DFT results

r2SCAN+rVV10 predicts that antimony(V) fluoride (SbF5) (I4/m) has a Bader partial charge averaged over Sb sites of 3.39 e and a Bader partial charge averaged over F sites of -0.68 e. DFT-r2SCAN predicts that Au3InLa (Cmcm) has a Bader partial charge averaged over La sites of 1.70 e, a Bader partial charge averaged over Au sites of -0.81 e and a Bader partial charge averaged over In sites of 0.74 e. DFT-r2SCAN predicts that Y3Ag2Al3 (Cmcm) has a Bader partial charge averaged over Y sites of 1.59 e, a Bader partial charge averaged over Ag sites of -1.93 e and a Bader partial charge averaged over Al sites of -0.30 e. DFT-r2SCAN gives Fe4MnY (F-43m) a Bader partial charge averaged over Y sites of 1.48 e, a Bader partial charge averaged over Mn sites of 0.26 e and a Bader partial charge averaged over Fe sites of -0.43 e. DFT-r2SCAN gives Al2O6SrTi (C2/c) a Bader partial charge averaged over Sr sites of 1.65 e, a Bader partial charge averaged over Al sites of 2.58 e, a Bader partial charge averaged over Ti sites of 2.24 e and a Bader partial charge averaged over O sites of -1.51 e. DFT-r2SCAN gives Ag6Al2Zn3 (R-3m) a Bader partial charge averaged over Ag sites of -0.32 e, a Bader partial charge averaged over Zn sites of 0.19 e and a Bader partial charge averaged over Al sites of 0.69 e. r2SCAN+rVV10 predicts that C14H13BrCl2N2O2PtS (P-1) has a Bader partial charge averaged over Br sites of -0.09 e and a Bader partial charge averaged over Cl sites of -0.52 e. DFT-r2SCAN predicts that Gd3Au4Al2 (C2/m) has a Bader partial charge averaged over Gd sites of 1.63 e, a Bader partial charge averaged over Au sites of -1.91 e and a Bader partial charge averaged over Al sites of 1.38 e. r2SCAN+rVV10 predicts that SnTaTe2 (P6_3/mmc) has a Bader partial charge averaged over Sn sites of 0.23 e, a Bader partial charge averaged over Ta sites of 1.19 e and a Bader partial charge averaged over Te sites of -0.71 e. r2SCAN+rVV10 gives lithium lead triiodide (LiPbI3) (P2_1/m) a Bader partial charge averaged over Li sites of 0.89 e, a Bader partial charge averaged over Pb sites of 1.02 e and a Bader partial charge averaged over I sites of -0.64 e. DFT-r2SCAN gives C3Hf4In3Zr2 (C2/c) a Bader partial charge averaged over Hf sites of 1.62 e, a Bader partial charge averaged over Zr sites of 1.60 e, a Bader partial charge averaged over In sites of -0.94 e and a Bader partial charge averaged over C sites of -2.29 e. DFT-r2SCAN predicts that Hf2Li3PaSe6 (C2/m) has a Bader partial charge averaged over Li sites of 0.91 e, a Bader partial charge averaged over Pa sites of 1.89 e, a Bader partial charge averaged over Hf sites of 1.79 e and a Bader partial charge averaged over Se sites of -1.36 e. r2SCAN+rVV10 gives C10H16O5 (P-1) a Bader partial charge averaged over C sites of 0.43 e, a Bader partial charge averaged over H sites of 0.11 e and a Bader partial charge averaged over O sites of -1.21 e. DFT-r2SCAN gives GaNaO3Rb2 (C2/m) a Bader partial charge averaged over Rb sites of 0.82 e, a Bader partial charge averaged over Na sites of 0.86 e, a Bader partial charge averaged over Ga sites of 1.79 e and a Bader partial charge averaged over O sites of -1.43 e. DFT-r2SCAN predicts that Ce2NOSe (P3m1) has a Bader partial charge averaged over Ce sites of 2.03 e, a Bader partial charge averaged over O sites of -1.30 e, a Bader partial charge averaged over N sites of -1.56 e and a Bader partial charge averaged over Se sites of -1.20 e. DFT-r2SCAN predicts that Ga5RhSc2 (I4/mmm) has a Bader partial charge averaged over Sc sites of 1.46 e, a Bader partial charge averaged over Rh sites of -1.04 e and a Bader partial charge averaged over Ga sites of -0.38 e. r2SCAN+rVV10 gives Bi3InTe4 (I4/mmm) a Bader partial charge averaged over Bi sites of 0.51 e, a Bader partial charge averaged over In sites of 0.60 e and a Bader partial charge averaged over Te sites of -0.53 e. DFT-r2SCAN predicts that BaCa3Pt (Pm-3m) has a Bader partial charge averaged over Ba sites of 0.62 e, a Bader partial charge averaged over Ca sites of 1.07 e and a Bader partial charge averaged over Pt sites of -3.79 e. DFT-r2SCAN gives Mn3NiSc2 (C2/m) a Bader partial charge averaged over Sc sites of 1.44 e, a Bader partial charge averaged over Mn sites of -0.52 e and a Bader partial charge averaged over Ni sites of -1.33 e. DFT-r2SCAN gives Au2CuTi2 (C2/m) a Bader partial charge averaged over Ti sites of 1.34 e, a Bader partial charge averaged over Cu sites of -0.31 e and a Bader partial charge averaged over Au sites of -1.18 e. DFT-r2SCAN predicts that Ni4Si2Ti (P4_2/mnm) has a Bader partial charge averaged over Ti sites of 1.49 e, a Bader partial charge averaged over Ni sites of -0.43 e and a Bader partial charge averaged over Si sites of 0.11 e. r2SCAN+rVV10 predicts that β-hafnium nitride iodide has a Bader partial charge averaged over Hf sites of 2.34 e, a Bader partial charge averaged over N sites of -1.75 e and a Bader partial charge averaged over I sites of -0.58 e. DFT-r2SCAN predicts that YMg5Pd2 (Immm) has a Bader partial charge averaged over Y sites of 1.68 e, a Bader partial charge averaged over Mg sites of 1.16 e and a Bader partial charge averaged over Pd sites of -3.74 e. r2SCAN+rVV10 predicts that CCsI14Zr6 (Cmce) has a Bader partial charge averaged over Cs sites of 0.84 e, a Bader partial charge averaged over Zr sites of 1.67 e, a Bader partial charge averaged over C sites of -2.49 e and a Bader partial charge averaged over I sites of -0.60 e. DFT-r2SCAN gives O6Rb3Sb2Y (P-3m1) a Bader partial charge averaged over Rb sites of 0.83 e, a Bader partial charge averaged over Y sites of 2.29 e, a Bader partial charge averaged over Sb sites of 1.71 e and a Bader partial charge averaged over O sites of -1.37 e. DFT-r2SCAN predicts that Ca2AuGa (P21/m) has a Bader partial charge averaged over Ca sites of 1.37 e, a Bader partial charge averaged over Au sites of -1.70 e and a Bader partial charge averaged over Ga sites of -1.03 e. r2SCAN+rVV10 gives Ti3Te4 (P63/m) a Bader partial charge averaged over Ti sites of 1.35 e and a Bader partial charge averaged over Te sites of -1.01 e. DFT-r2SCAN predicts that YZn6Zr2 (P6/mmm) has a Bader partial charge averaged over Y sites of 1.58 e, a Bader partial charge averaged over Zr sites of 1.38 e and a Bader partial charge averaged over Zn sites of -0.72 e. DFT-r2SCAN gives AsLaS (Pnma) a Bader partial charge averaged over La sites of 1.83 e, a Bader partial charge averaged over As sites of -0.53 e and a Bader partial charge averaged over S sites of -1.30 e. r2SCAN+U gives BaCl8Pu2 (Cm) a Bader partial charge averaged over Ba sites of 1.67 e, a Bader partial charge averaged over Pu sites of 2.10 e and a Bader partial charge averaged over Cl sites of -0.73 e. DFT-r2SCAN gives CSScY (R3m) a Bader partial charge averaged over Y sites of 1.85 e, a Bader partial charge averaged over Sc sites of 1.79 e, a Bader partial charge averaged over C sites of -2.21 e and a Bader partial charge averaged over S sites of -1.43 e. r2SCAN+rVV10 gives Ce3MnBi5 (P63/mcm) a Bader partial charge averaged over Ce sites of 1.38 e, a Bader partial charge averaged over Mn sites of 0.66 e and a Bader partial charge averaged over Bi sites of -0.96 e.